Computed values

| compound | symmetry | theory | calculated band gap with spin-orbit coupling [eV] | density [g/cm³] | energy above competing phases [meV/atom] |
|---|---|---|---|---|---|
| La16InGa15O48 | R-3 | HSE06 | 5.43 | 7.25 | 30 |
| CaCd24Be7O32 | Cm | HSE06 | 1.89 | 6.35 | 86 |
| YBi7In8O24 | P1 | r²SCANh | 3.65 | 8.59 | 48 |
| Pb15SnO16 | Cm | HSE06+D3 | 2.38 | 9.84 | 37 |
| Sr7ZnAl12O24Se2 | R3m | HSE06 | 3.81 | 3.28 | 25 |
| Sn15GeO32 | Fmmm | r²SCANh | 2.79 | 6.95 | 10 |
| ScGa7N8 | Cm | HSE06 | 3.38 | 5.70 | 70 |
| B16As8P7N | I-4 | r²SCANh | 1.72 | 4.29 | 115 |
| Mg15HgTa8N24 | P1 | r²SCANh | 3.69 | 6.12 | 97 |
| Zn32O15Se16S | I-4 | r²SCANh | 1.65 | 5.66 | 107 |
| AgAu31S16 | R-3m | B3LYP | 2.90 | 8.83 | 0 |
| ZrBe16Ge7Si8P32 | I-4 | r²SCANh | 1.81 | 2.96 | 37 |
| BaMg28CdZn2O32 | I4/mmm | r²SCANh | 4.12 | 4.14 | 115 |
| Ga31O45(BO3) | P1 | r²SCANh | 3.93 | 6.57 | 102 |
| In31AsSe32S16 | Cm | HSEsol | 1.89 | 4.23 | 66 |
| Cu16Cd8Si7CSe24S8 | Cm | r²SCANh | 1.43 | 5.24 | 48 |